A surface Ta atom (bonded to 4 N, and to C of the adsorbate; 0.7 Å below the adsorbate-free surface's top heavy atom; one of 2 alike) beside reacted CF2 (split into C (on N and Ta) and 2 × F (on Ta)) on clean, distorted cubic TaN(100) surface (adsorbate coverage of 0.65 per nm²) was studied in r²SCAN+rVV10 (remark: the thin slab distorts; the surface is metastable, as it has a lower form; other products may be lower), where its minimum Ta–N bond length equals 2.13 Å, its length of the longest tantalum–nitrogen bond equals 2.26 Å and its length of the Ta-C bond to the adsorbed species equals 2.16 Å.